Calculated properties

Ag5AuIn2O4 [Pm] by DFT-PBE (remark: doubtful: the cell and its end members may not have kept one structure) -> energy of mixing from InAu3O2 and InAg3O2 in the Pmma structure -14.08 meV/atom